{"compound": "Zr(NEtMe)4 adsorbed on TiN(111), with a full layer of O in the places of the next N", "system": "coverage 0.68 per nm², intact", "method": "r2SCAN+rVV10", "remark": "an idealized termination; a bond of the surface opens", "shortest bond from adsorbate N to surface Ti [Å]": 2.03, "largest adsorption-induced change in Zr-N bond length [Å]": 0.264, "largest adsorption-induced change in C-N bond length [Å]": 0.049}
{"compound": "N2 adsorbed on Si-terminated C54-TiSi2(111)", "method": "rev-vdW-DF2", "shortest N–Ti bond length between adsorbate and surface [Å]": 2.16, "adsorbate N–N bond length [Å]": 1.12}